DFT results

gaseous RhCp(PF3), name: (cyclopentadienyl)(trifluorophosphine)rhodium by binary-encounter-Bethe (BEB) theory on Hartree-Fock orbitals with an ωB97M-V threshold (remark: not checked against measurements; Hartree-Fock's electronic state may differ from DFT's; a ground state's spin is unsure) => total electron-impact ionization cross section at 50 eV 18.9 Å², total electron-impact ionization cross section at 70 eV 20.6 Å², total electron-impact ionization cross section at 100 eV 20.7 Å², total electron-impact ionization cross section at 200 eV 17.4 Å², total electron-impact ionization cross section at 500 eV 10.7 Å², total electron-impact ionization cross section at 1000 eV 6.62 Å²
α-Al2O3 (R-3c), hydrogen replacing oxygen (H_O), relaxed off-site H, interstitial–vacancy-like configuration, defect charge -1 by DFT-PBEsol => d(H–Al) for the 4th closest Al atom among the neighbours of H and of its initial site 2.59 Å, H–Al bond-stretching force constant (4th closest Al atom among the neighbours of H and of its original site) -0.1 eV/Å², d(H–Al) for the 5th closest Al atom among the neighbours of H and of its initial site 3.48 Å, H–Al bond-stretching force constant (5th closest Al atom among the neighbours of H and of its original site) -0.5 eV/Å²
V_O in a-In-Ga-Zn-O (In:Ga:Zn = 1:3:6), 154-atom model no. 3 by HISS + transition-state theory with r2SCAN prefactors (remark: a learned potential made the glass; not checked against measurements; the highest saddle's energy is only estimated) => trap-limited defect diffusivity at 100 °C as log10(D in cm²/s), E_F at the CBM, trapping in charge state 0 -31.4, trap-limited defect diffusivity at 200 °C as log10(D in cm²/s), E_F at the CBM, trapping in charge state 0 -24.8, trap-limited defect diffusivity at 300 °C as log10(D in cm²/s), E_F at the CBM, trapping in charge state 0 -20.5, trap-limited defect diffusivity at 400 °C as log10(D in cm²/s), E_F at the CBM, trapping in charge state 0 -17.4
GaN, layered hexagonal, buckling suppressed by constraint, Gd dopant on 16.7% of cation sites, +2% biaxial strain relative to the wurtzite phase's (0001) plane, one Ga40Gd8N48 SQS cell by HSE06 on r2SCAN+rVV10 geometries (remark: not checked against measurements) => relative energy (wurtzite film = 0) 383.0 meV per formula unit
cyclo[CH(SiH)CHCHCHCH]* → C5H5* + SiH* on the Si-terminated (011) surface of MnP-type RhSi (b < a < c) by harmonic transition-state theory on rev-vdW-DF2 (remark: this method missed its lab check on barriers) => log10(k_1/s⁻¹), forward step, T = 200 °C 6.5, log10(k_1/s⁻¹), forward step, T = 300 °C 7.7, log10(k_1/s⁻¹), forward step, T = 400 °C 8.5, common logarithm of the rate constant of the back reaction in s⁻¹ per site, at 300 °C and unit coverages 10.5
unsupported (010) nanosheet comprising 6 cationic layers of antipolar Pbca-ZrO2, indexing cell 10.1 Å × 5.3 Å × 5.1 Å, H2O uptake of 5 per 51 Å² per side by r2SCAN on r2SCAN+rVV10 geometries (remark: the same calculation in r2SCAN+rVV10 missed its lab check) => surface formation energy (mean of both faces, relative to the crystal and free H2O at 0 K) -0.28 J/m², E_ads per H2O on the clean slab (negative if exothermic) -1.278 eV
S-segregated Cu(111)/3C-SiC(-1-1-1) coincidence interface, C-terminated, one solute per 0.72 nm² of interface, lattice-matched at 13:9 surface cells with a 13.9° twist, mismatch strain of -1.4% and -1.4% taken up by SiC by RPBE (remark: the same calculation in r2SCAN missed its lab check; an idealized interface, with no sites tried inside the SiC; includes a transfer of charge that parted faces wouldn't have) => Rice-Wang change in work of separation per solute atom, solute on the SiC fracture surface (negative if embrittling) -0.59 eV
clean Cu(111) surface, reaction AlMe2(OiPr) → AlMe(OiPr)* + Me* (AlMe2(OiPr) = isopropoxodimethylaluminium) at a full inhibitor layer of butanethiol (bound by BuSH → C4H9S* + ½ H2; 6.1 per nm²), less one molecule per cell,, 1.48 nm² of surface per supercell by r2SCAN+rVV10 (remark: not checked against measurements) => E_TS relative to the separated reactants 0.39 eV, ΔE‡ (from the adsorbed state) 1.29 eV, increase in TS energy caused by the inhibitor, relative to the uninhibited surface, each at its best site 1.63 eV, reaction energy from the separated reactants to the adsorbed products -0.35 eV
Nb-Al compound NbAl3 (I4/mmm), oxygen diffusing interstitially, (001) in-plane, fastest direction overall, O2 gas at 1 bar, extrapolated from infinite dilution assuming no compound forms by r2SCAN + harmonic transition-state theory (remark: not checked against measurements; beyond the dilute limit, so only a formal value) => log₁₀ of the permeability Φ (atoms m⁻¹ s⁻¹) at 100 °C 31.2, log₁₀ of the permeability Φ (atoms m⁻¹ s⁻¹) at 400 °C 25.1, log₁₀ of the permeability Φ (atoms m⁻¹ s⁻¹) at 800 °C 22.4
low-density amorphous InGaZnO4 (4.75 g/cm³), O atom (bonded to 1 In, 1 Ga and 1 Zn; 2.98 Å from the defect) at an O vacancy holding one H (charge +1; as H on metal; the missing O was bonded to 1 In and 3 Zn; nearest metals Zn at 1.9 Å, In at 1.9 Å, Zn at 2.0 Å, Zn at 3.1 Å and Zn at 3.2 Å) by HSE06 on r2SCAN geometries (remark: such values missed their lab check; a learned potential made the glass) => ¹⁷O NMR quadrupolar coupling parameter C_Q 4.75 MHz
gaseous Mo(CO)4(N2)⁺, doublet, cation of: tetracarbonyl(dinitrogen)molybdenum by ωB97X-D3(BJ) => highest spin population of a single coordinated CO from Hirshfeld analysis 0.09, Hirshfeld spin population on the dinitrogen ligand 0.04
H interstitial in amorphous In-Ga-O (In:Ga = 2:1), electron chemical potential at the CBM, ½H2 as the reservoir by HISS (remark: a learned potential made the glass; not checked against measurements; some of its traps are shallow in r2SCAN, and may ionise in a larger cell) => formation energy spread (1σ) over sites at charge -1 0.46 eV
gas-phase negative ion formation via e⁻ + CH2Br2 → CH2Br⁻ + Br by ωB97M-V//ωB97X-D3(BJ) (remark: not checked against measurements) => thermodynamic energy threshold E_thr at 0 K 1.80 eV
CH3_ad → CH2_ad + H_ad on IrSi (011) (Si-terminated, axes b < a < c) by optB88-vdW//rev-vdW-DF2 (remark: not checked against measurements) => reaction energy relative to isolated adsorbed species, without coadsorbate interactions 0.77 eV
Ti (P63/mmc), P_Ti at the (0001) I2 stacking fault by RPBE on r2SCAN geometries (remark: not checked against measurements) => segregation energy at the site closest to the fault plane (negative = bound) -0.344 eV
[Pt(NH3)2(OH)(H2O)]⁺(aq), square planar, S = 0 by ωB97M-V/SMD//B3LYP-D4 with no outer waters => HOMO energy -9.272 eV, E_LUMO (possibly a diffuse state) 0.742 eV, gas-to-solution transfer energy (continuum solvent model) -324.2 kJ/mol, magnitude of the dipole moment with the center of mass as origin 9.13 D
the reaction CH3CH2CH3* → CH3CH2CH2* + H* on Si-terminated hexagonal MoSi2(10-11) by harmonic transition-state theory on r2SCAN+rVV10//rev-vdW-DF2 (remark: the same calculation in rev-vdW-DF2 missed its lab check on barriers) => log10(k_1/s⁻¹), forward step, T = 200 °C -2.6, log10(k_1/s⁻¹), forward step, T = 300 °C -0.1, log10(k_1/s⁻¹), forward step, T = 400 °C 1.6, common logarithm of the rate constant of the back reaction in s⁻¹ per site, at 300 °C and unit coverages -3.4, reactive sticking coefficient at 300 °C (log10) -12.5
Y-doped, O-deficient tetragonal ZrO2 (P42/nmc) with Y on 12.5% of cation sites and compensating vacancies on 3.12% of O sites, epitaxial constraint: polar phase (111), biaxial strain -2%, orientation of lowest energy for this phase, 1 SQS, Zr28Y4O62 by DFT (LDA) (remark: not checked against measurements) => tr(ε_∞)/3 5.41
AbC AbC-stacked parallel PtSe2-on-ZrS2 heterobilayer, bottom-up stacking notation, uppercase anions, strained into a commensurate 1×1 cell by DFT (LDA) (remark: not checked against measurements) => interlayer distance between facing atomic planes 2.704 Å, dipole potential step (upper vacuum relative to lower vacuum) 29.2 mV, interlayer C-mode frequency (rigid-layer approximation) 23.6 cm-1, interlayer breathing mode of rigid layers 38.2 cm-1
the gas-phase oxidative addition RhCl(PF3) + H2O → RhH(OH)Cl(PF3) by r2SCAN-D4//ωB97X-D3(BJ) (remark: the same calculation in ωB97M-V missed its lab check on activation energies) => activation enthalpy at 298 K relative to the separated reactants on the singlet surface -21.3 kJ/mol
gas-phase ligand-exchange reaction NbI5 + Zn(C2H5)2 → Nb(C2H5)I4 + Zn(C2H5)I by CCSD(T)//ωB97X-D3(BJ) (remark: not checked against measurements) => molar reaction enthalpy Δ_rH at T = 298 K -63.6 kJ/mol
CHNH/Ru(10-11) by r2SCAN+rVV10//rev-vdW-DF2 (remark: the same calculation in rev-vdW-DF2 missed its lab check) => ΔE_form with CH4, NH3 and H2 gases as the energy reference 0.22 eV
the gas-phase dissociation Si(OMe)3(OPh) → Si(OMe)2(OPh) + OCH3 by B2GP-PLYP-D3(BJ)//ωB97X-D3(BJ) (remark: not checked against measurements) => dissociation energy at 0 K 5.32 eV
diamond(111) with each topmost C atom bonded to one H atom, gain peak (mostly the C-H stretch of CH bonded to three C) in the infrared difference spectrum (after less before, reacting groups only, field normal to the surface, 20 cm-1 line width) of the step C-H* + MoO2Cl2 → C-MoO2Cl* + HCl, computational cell 0.9 nm² in area by r2SCAN+rVV10 (remark: not checked against measurements; the product may have lower forms) => IR intensity gained per cell (single-line equivalent at equal height) 4.5 km/mol